a collision-limit estimate on r2SCAN-D4//PBE0-D3(BJ) with Lindemann falloff gives the gas-phase reaction cyclo[C(CH2CH3)(SiCl3)CHCHCHCH] → cyclo[C(SiCl3)CHCHCHCH] + C2H5 (remark: not checked against measurements) a log10 of an upper bound on the rate constant in s⁻¹ (300 °C, in 100 Pa of N2) of -2.5.

transition-state theory on CCSD(T)//PBE0-D3(BJ) with Lindemann falloff predicts that the gas-phase reaction RuO3 → RuO + O2 (remark: the same calculation in ωB97M-V missed its lab check on main-group rates; the saddle lies below the separated products; a large T1 diagnostic; spin-orbit coupling is treated only roughly; the program warned about an electronic state; the products need a change of spin) has a log10 of an upper bound on the rate constant in s⁻¹ (300 °C, in 100 Pa of N2) of -30.8.